Simulation summary

crystal & system & functional & remark & result \\
\hline
low-density amorphous InGaZnO₄ (5.24 g/cm³) & O atom (bonded to 1 In, 1 Ga and 1 Zn; 3.28 Å from the defect) at an O vacancy holding one H (charge -1; as H on metal; the missing O was bonded to 1 In and 2 Zn; nearest metals Zn at 1.9 Å, In at 2.4 Å, Zn at 2.8 Å, Ga at 3.2 Å and Ga at 3.4 Å) & HSE06 on r2SCAN geometries & such values missed their lab check; a learned potential made the glass; metals trap two of the electrons, and in HSE06 such forms are almost never as stable as charge +1 & quadrupole coupling C_Q of ¹⁷O 3.81 MHz \\
amorphous 1:3:2 indium-gallium-zinc oxide & O atom (bonded to 1 In, 1 Ga and 1 Zn; 3.12 Å from the defect) at an O vacancy holding one H (charge +1; as H on metal; the missing O was bonded to 1 In, 1 Ga and 2 Zn; nearest metals Ga at 1.7 Å, Zn at 2.1 Å, Zn at 2.3 Å, In at 2.8 Å and Ga at 3.5 Å) & r2SCAN & such values missed their lab check; a learned potential made the glass & quadrupole coupling C_Q of ¹⁷O 5.43 MHz; field-gradient asymmetry η 0.21 \\
In-Ga-O in the amorphous phase (In:Ga at. ratio 1:5) & O atom (bonded to 3 Ga; 2.79 Å from the defect) at an O vacancy holding one H (charge -1; as H on metal; the missing O was bonded to 3 Ga; nearest metals Ga at 1.9 Å, Ga at 2.0 Å, Ga at 2.6 Å, Ga at 3.2 Å and Ga at 3.4 Å) & HSE06 on r2SCAN geometries & such values missed their lab check; a learned potential made the glass; metals trap two of the electrons, and in HSE06 such forms are almost never as stable as charge +1 & quadrupole coupling C_Q of ¹⁷O 5.63 MHz \\
amorphous 2:1:1 indium-gallium-zinc oxide & O atom (bonded to 3 In and 1 Zn; 3.88 Å from the defect) at an O vacancy (charge +2; the missing O was bonded to 2 In and 2 Zn; nearest metals Zn at 2.2 Å, Zn at 2.4 Å, In at 2.5 Å, In at 2.7 Å and Ga at 2.9 Å) & LAK on r2SCAN geometries & such values missed their lab check; a learned potential made the glass; includes a lasting rearrangement of the glass & quadrupole coupling C_Q of ¹⁷O 1.53 MHz \\
amorphous 3:1:2 indium-gallium-zinc oxide & O atom (bonded to 4 In; 3.40 Å from the defect) at an O vacancy (charge 0; the missing O was bonded to 3 In; nearest metals In at 1.8 Å, In at 1.8 Å, In at 2.1 Å, Ga at 3.6 Å and Zn at 3.7 Å) & r2SCAN & such values missed their lab check; a learned potential made the glass & quadrupole coupling C_Q of ¹⁷O 3.39 MHz; field-gradient asymmetry η 0.49 \\
amorphous Ga₂O₃ & O atom (bonded to 3 Ga; to 4 Ga without the defect; 2.47 Å from the defect) at interstitial H (charge -1; as H on metal; nearest metals Ga at 1.7 Å, Ga at 1.8 Å, Ga at 2.6 Å, Ga at 3.2 Å and Ga at 3.4 Å) & HSE06 on r2SCAN geometries & such values missed their lab check; a learned potential made the glass; usually not the lowest form at this charge & quadrupole coupling C_Q of ¹⁷O 4.35 MHz \\
In-Ga-O in the amorphous phase (In:Ga at. ratio 1:1) & O atom (bonded to 4 In; 3.19 Å from the defect) at an O vacancy (charge +2; the missing O was bonded to 4 In; nearest metals In at 2.1 Å, In at 2.2 Å, In at 2.5 Å, In at 2.7 Å and Ga at 3.7 Å) & LAK on r2SCAN geometries & such values missed their lab check; a learned potential made the glass & quadrupole coupling C_Q of ¹⁷O 3.61 MHz \\
amorphous 2:1:2 indium-gallium-zinc oxide & O atom (bonded to 2 In, 1 Ga and 1 Zn; 2.68 Å from the defect) at an O vacancy holding one H (charge -1; as H on metal; the missing O was bonded to 2 In and 2 Zn; nearest metals Zn at 2.0 Å, In at 2.1 Å, In at 2.3 Å, Zn at 2.4 Å and Ga at 2.7 Å) & LAK on r2SCAN geometries & such values missed their lab check; a learned potential made the glass; it may ionize in a larger cell; metals trap two of the electrons, and in HSE06 such forms are almost never as stable as charge +1 & quadrupole coupling C_Q of ¹⁷O 3.29 MHz \\
amorphous 1:1:4 indium-gallium-zinc oxide & O atom (bonded to 4 Zn; 2.98 Å from the defect) at interstitial H (charge +1; as a hydroxyl; nearest metals Zn at 2.4 Å, Zn at 2.4 Å, Zn at 2.5 Å, Zn at 2.7 Å and Zn at 2.8 Å) & HSE06 on r2SCAN geometries & such values missed their lab check; a learned potential made the glass & quadrupole coupling C_Q of ¹⁷O 1.71 MHz \\
amorphous 5:1:3 indium-gallium-zinc oxide & O atom (bonded to 2 In and 1 Zn; 3.50 Å from the defect) at interstitial H (charge -1; as a hydroxyl; nearest metals Zn at 2.7 Å, In at 2.8 Å, In at 2.8 Å, In at 2.8 Å and Zn at 2.9 Å) & HSE06 on r2SCAN geometries & such values missed their lab check; a learned potential made the glass; it may ionize in a larger cell; metals trap two of the electrons, and in HSE06 such forms are almost never as stable as charge +1; includes a lasting rearrangement of the glass & quadrupole coupling C_Q of ¹⁷O 5.40 MHz \\
amorphous 4:2:3 indium-gallium-zinc oxide & O atom (bonded to 2 In and 2 Zn; 3.01 Å from the defect) at interstitial H (charge -1; as H on metal; nearest metals Zn at 1.7 Å, In at 2.0 Å, Zn at 2.4 Å, Ga at 3.2 Å and In at 3.2 Å) & LAK on r2SCAN geometries & such values missed their lab check; a learned potential made the glass; usually not the lowest form at this charge & quadrupole coupling C_Q of ¹⁷O -0.69 MHz \\
amorphous In-Ga oxide (In:Ga = 2:1) & O atom (bonded to 2 In and 1 Ga; 3.59 Å from the defect) at interstitial H (charge -1; as H on metal; nearest metals In at 1.9 Å, Ga at 2.4 Å, In at 2.6 Å, Ga at 2.9 Å and In at 3.0 Å) & r2SCAN & such values missed their lab check; a learned potential made the glass; usually not the lowest form at this charge & quadrupole coupling C_Q of ¹⁷O 5.87 MHz; field-gradient asymmetry η 0.25 \\
amorphous 1:4:1 indium-gallium-zinc oxide & O atom (bonded to 1 In, 1 Ga and 1 Zn; to 1 In, 1 Ga and 2 Zn without the defect; 3.96 Å from the defect) at interstitial H (charge -1; as H on metal; nearest metals Ga at 1.6 Å, Ga at 1.7 Å, Ga at 2.9 Å, Ga at 3.1 Å and Ga at 3.2 Å) & r2SCAN & such values missed their lab check; a learned potential made the glass; usually not the lowest form at this charge & quadrupole coupling C_Q of ¹⁷O 6.46 MHz; field-gradient asymmetry η 0.41 \\
amorphous In-Ga-Zn oxide (In:Ga:Zn = 3:2:1) & O atom (bonded to 3 In and 1 Ga; 2.72 Å from the defect) at an O vacancy (charge 0; the missing O was bonded to 2 In and 2 Ga; nearest metals In at 1.9 Å, Ga at 2.2 Å, In at 2.3 Å, Ga at 2.4 Å and In at 2.9 Å) & r2SCAN & such values missed their lab check; a learned potential made the glass & quadrupole coupling C_Q of ¹⁷O 1.64 MHz; field-gradient asymmetry η 0.87 \\
amorphous 1:1:2 indium-gallium-zinc oxide & O atom (bonded to 2 Ga and 1 Zn; 2.90 Å from the defect) at interstitial H (charge -1; as H on metal; nearest metals Ga at 1.6 Å, Zn at 2.1 Å, Zn at 3.0 Å, In at 3.2 Å and Zn at 3.3 Å) & LAK on r2SCAN geometries & such values missed their lab check; a learned potential made the glass; usually not the lowest form at this charge; includes a lasting rearrangement of the glass & quadrupole coupling C_Q of ¹⁷O 4.28 MHz \\
amorphous 2:2:1 indium-gallium-zinc oxide & O atom (bonded to 1 In, 1 Ga and 1 Zn at 1.83 to 2.13 Å) (the higher in coupling of 2 such), defect-free, quenched sample 1 & LAK on r2SCAN geometries & such values missed their lab check; a learned potential made the glass & quadrupole coupling C_Q of ¹⁷O 4.99 MHz \\
amorphous 2:3:1 indium-gallium-zinc oxide & O atom (bonded to 1 Ga and 2 Zn at 1.84 to 1.97 Å), defect-free, quenched sample 1 & LAK on r2SCAN geometries & such values missed their lab check; a learned potential made the glass & quadrupole coupling C_Q of ¹⁷O 4.27 MHz \\
amorphous 1:2:1 indium-gallium-zinc oxide & O atom (neighbours In at 2.05 Å (which has 5 O), In at 2.11 Å (5 O), In at 2.14 Å (4 O); 3.02 Å from the defect) at an O vacancy (charge 0; the missing O was bonded to 1 In and 2 Ga; nearest metals In at 1.6 Å, Ga at 1.7 Å, Ga at 2.9 Å, In at 3.1 Å and Zn at 3.4 Å) & LAK on r2SCAN geometries & such values missed their lab check; a learned potential made the glass; includes a lasting rearrangement of the glass & quadrupole coupling C_Q of ¹⁷O 5.61 MHz; field-gradient asymmetry η 0.43 \\
In-Ga-O in the amorphous phase (In:Ga at. ratio 3:1) & O atom (bonded to 4 In; 2.87 Å from the defect) at an O vacancy (charge 0; the missing O was bonded to 4 In; nearest metals In at 1.8 Å, In at 2.2 Å, In at 2.3 Å, In at 2.4 Å and Ga at 3.6 Å) & LAK on r2SCAN geometries & such values missed their lab check; a learned potential made the glass & quadrupole coupling C_Q of ¹⁷O 2.72 MHz \\
amorphous In-Ga-Zn oxide (In:Ga:Zn = 4:1:1) & O atom (bonded to 3 In and 1 Zn at 1.91 to 2.22 Å), defect-free, quenched sample 1 & LAK on r2SCAN geometries & such values missed their lab check; a learned potential made the glass & quadrupole coupling C_Q of ¹⁷O -2.18 MHz \\
Ga-Zn-O in the amorphous phase (Ga:Zn at. ratio 1:5) & O atom (bonded to 4 Zn at 1.90 to 2.06 Å), defect-free, quenched sample 1 & r2SCAN with semicore states & such values missed their lab check; a learned potential made the glass; the sign means little, as η is near 1 & quadrupole coupling C_Q of ¹⁷O 0.50 MHz \\
amorphous 5:1:6 indium-gallium-zinc oxide & O atom (bonded to 1 In and 3 Zn; 2.58 Å from the defect) at interstitial H (charge -1; as a hydroxyl; nearest metals Zn at 2.4 Å, In at 2.6 Å, In at 2.8 Å, In at 2.9 Å and In at 3.1 Å) & HSE06 on r2SCAN geometries & such values missed their lab check; a learned potential made the glass; metals trap two of the electrons, and in HSE06 such forms are almost never as stable as charge +1; includes a lasting rearrangement of the glass & quadrupole coupling C_Q of ¹⁷O 2.88 MHz \\
amorphous 2:1:3 indium-gallium-zinc oxide & O atom (bonded to 1 In, 1 Ga and 2 Zn at 1.90 to 2.19 Å), defect-free, quenched sample 2 & r2SCAN & such values missed their lab check; a learned potential made the glass & quadrupole coupling C_Q of ¹⁷O -3.01 MHz; field-gradient asymmetry η 0.16 \\